## Al4P3As (P3m1)
DFT-HSE06 results
theoretical band gap Eg: 2.44 eV

## Mg2CuAl, (0001)-oriented film, roughly 13 angstroms thick, using the ordered phase's crystallographic axes, outermost magnesium atoms replaced by cadmium
DFT-HSE06 results
theoretical band gap Eg: 0.00 eV